compound & space group & case & theory & remark & result \\
\hline
CuSiSb2 & P4/mmm & under 2 GPa & PBE & - & density of states N(E) averaged over approximately EF ± 0.2 eV 0.487 states/eV per atom \\
ZrSnTe & P4/nmm & - & r2SCAN & doubtful & density of states N(E) averaged over approximately EF ± 0.2 eV 0.187 states/eV per atom \\
ScGa3B3 & R3m & - & PBEsol & - & density of states N(E) averaged over approximately EF ± 0.2 eV 0.356 states/eV per atom \\
aluminum antimonide & P6_3/mmc & - & PBE & - & density of states N(E) averaged over approximately EF ± 0.2 eV 0.366 states/eV per atom; mean magnitude of the group velocity on the Fermi surface 8.469 10⁵ m/s \\
Ba2NbSnO6 & P4/mmm & (001) in-plane biaxial strain of +1.5%, no out-of-plane cell relaxation & revPBE & - & density of states N(E) averaged over approximately EF ± 0.2 eV 0.104 states/eV per atom \\
LaNiGa2 & Cmmm & +3.6% [010] uniaxial strain, lateral dimensions fixed & r2SCAN & - & density of states N(E) averaged over approximately EF ± 0.2 eV 0.630 states/eV per atom \\
LiYZn4Ge4 & P4mm & - & optB88-vdW & - & density of states N(E) averaged over approximately EF ± 0.2 eV 0.210 states/eV per atom \\
HfCd & P4/nmm & - & WC & - & density of states N(E) averaged over approximately EF ± 0.2 eV 0.572 states/eV per atom; mean magnitude of the group velocity on the Fermi surface 4.505 10⁵ m/s \\
TaWS4 & - & freestanding sheet, in-plane uniaxial ε = +2.25%, ⊥ shortest lattice translation & PBE & - & density of states N(E) averaged over approximately EF ± 0.2 eV 0.397 states/eV per atom; E_strain 5.733 meV/atom; uniaxial membrane stress (negative in compression) 2.679 N/m \\
ZrSi3C3Sn & P3m1 & - & PBEsol & - & density of states N(E) averaged over approximately EF ± 0.2 eV 0.294 states/eV per atom \\
hcp iridium & P6_3/mmc & -3% (11-20) biaxial strain & PBEsol & - & density of states N(E) averaged over approximately EF ± 0.2 eV 1.217 states/eV per atom \\
W3GeSi5 & Fmm2 & under 16 GPa & LDA & - & density of states N(E) averaged over approximately EF ± 0.2 eV 0.082 states/eV per atom \\
InGaAsSb & R3m & - & vdW-DF-C09 & - & density of states N(E) averaged over approximately EF ± 0.2 eV 0.105 states/eV per atom \\
rhodium aluminide & Pm-3m & constrained to the RhIn lattice & SCAN & - & density of states N(E) averaged over approximately EF ± 0.2 eV 0.372 states/eV per atom; mean magnitude of the group velocity on the Fermi surface 3.980 10⁵ m/s \\
PbLaTi2O6 & R32 & - & AM05 & - & density of states N(E) averaged over approximately EF ± 0.2 eV 0.290 states/eV per atom \\
B2 AuZn & Pm-3m & - & MS2 & - & density of states N(E) averaged over approximately EF ± 0.2 eV 0.231 states/eV per atom; mean magnitude of the group velocity on the Fermi surface 15.28 10⁵ m/s \\
Pt4GeSi3 & R3 & constrained to the Ni4GeSi3 lattice & PBE & - & density of states N(E) averaged over approximately EF ± 0.2 eV 0.239 states/eV per atom \\
LiAg & Pm-3m & on the lattice of MgAg & PBEsol & - & density of states N(E) averaged over approximately EF ± 0.2 eV 0.294 states/eV per atom; mean magnitude of the group velocity on the Fermi surface 10.10 10⁵ m/s \\
NbSSe & R3m & - & rVV10 & - & density of states N(E) averaged over approximately EF ± 0.2 eV 0.977 states/eV per atom; mean magnitude of the group velocity on the Fermi surface 2.094 10⁵ m/s \\
Co2Ni2SiGe3 & Pm & - & r2SCAN & - & density of states N(E) averaged over approximately EF ± 0.2 eV 0.346 states/eV per atom \\
Ti3PdSi4 & Pmmm & under 16 GPa & PBEsol & - & density of states N(E) averaged over approximately EF ± 0.2 eV 0.597 states/eV per atom \\
CoPdPt2Ge2Si2 & I4mm & - & LAK & - & density of states N(E) averaged over approximately EF ± 0.2 eV 0.185 states/eV per atom \\
YHf2V & Pmm2 & - & PBE & - & density of states N(E) averaged over approximately EF ± 0.2 eV 1.114 states/eV per atom; mean magnitude of the group velocity on the Fermi surface 2.205 10⁵ m/s; spin polarization P close to the Fermi level 7.64 %; largest local spin magnetic moment μ_spin 1.659 Bohr magnetons \\
CoCu2 & I4/mmm & +1% (110) biaxial strain & r2SCAN & - & density of states N(E) averaged over approximately EF ± 0.2 eV 0.628 states/eV per atom; mean magnitude of the group velocity on the Fermi surface 4.518 10⁵ m/s; spin polarization P close to the Fermi level -56.42 %; largest local spin magnetic moment μ_spin 1.860 Bohr magnetons \\
CuCo2CrO4 & C2/m & +1% biaxial strain in the (001) plane, other dimensions held & PBEsol & - & density of states N(E) averaged over approximately EF ± 0.2 eV 0.249 states/eV per atom; spin polarization P close to the Fermi level 12.86 %; largest local spin magnetic moment μ_spin 3.329 Bohr magnetons; E_strain 2.990 meV/atom; average of the two in-plane principal stresses (tension taken as positive) 5.095 GPa \\
Ge2SbGaTe5 & P3m1 & - & RPBE & - & density of states N(E) averaged over approximately EF ± 0.2 eV 0.258 states/eV per atom \\
MgCd2 & C2/m & - & PBE & - & density of states N(E) averaged over approximately EF ± 0.2 eV 0.281 states/eV per atom \\
Y2Zr3Al3 & Amm2 & - & LDA+SOC & - & density of states N(E) averaged over approximately EF ± 0.2 eV 0.855 states/eV per atom \\
CoNi2Cu & P2/m & - & PBEsol & - & density of states N(E) averaged over approximately EF ± 0.2 eV 1.286 states/eV per atom; mean magnitude of the group velocity on the Fermi surface 2.447 10⁵ m/s; spin polarization P close to the Fermi level -72.86 %; largest local spin magnetic moment μ_spin 1.729 Bohr magnetons \\
β-lithium aluminide & - & +2% (111) biaxial strain & PBE & - & density of states N(E) averaged over approximately EF ± 0.2 eV 0.183 states/eV per atom; mean magnitude of the group velocity on the Fermi surface 5.693 10⁵ m/s; E_strain 4.867 meV/atom; average of the two in-plane principal stresses (tension taken as positive) 2.379 GPa \\
RbAgF3 & Pm-3m & +1% uniaxial strain along [111] & WC & - & density of states N(E) averaged over approximately EF ± 0.2 eV 0.257 states/eV per atom \\
TiNbGe4 & Amm2 & constrained to the TiNbSi4 lattice & PBE & - & density of states N(E) averaged over approximately EF ± 0.2 eV 0.497 states/eV per atom \\